Simulation summary

Cs2KSb (Fm-3m)
functional: r2SCAN+rVV10
ΔH_f: -0.46 eV/atom

BaLaCoMnO6 (P-1)
functional: r2SCAN+U
average volume per atom: 12.2 A^3/atom

Na3Ni4O8 (P1)
functional: PBE+U
remark: the magnetic order is undecided
maximum local magnetic moment: 1.39 μB
saturation magnetic polarisation J_s: 0.21 T
abs((N_↑ − N_↓)/(N_↑ + N_↓)) at E_F: 100 %
FM stabilisation energy against the most favourable competing order: 2 meV per magnetic atom

BaO2Zn (I-42d)
functional: r2SCAN
ΔH_f: -2.17 eV/atom